Simulation summary

compound & symmetry & case & method & result \\
\hline
Al2InZn2 & I4/mmm & (100) surface, 4.0 Å film & DFT-HSE06 & calculated bandgap energy 0.0 eV \\
MoRe2S6Se4W2 & Cm & - & r2SCAN+D3(BJ) & mean atomic volume 19 Å3/atom \\
Mg3CdGe2 & Pn-3m & - & DFT-r2SCAN & Mg2Ge–Cd2Ge mixing energy (Fm-3m endmembers as reference) -3.027 meV atom⁻¹ \\
As2CoLaNi & I-4m2 & (100) surface, 8.1 Å film & DFT-HSE06 & total magnetic moment per atom 0.3 Bohr magnetons per atom \\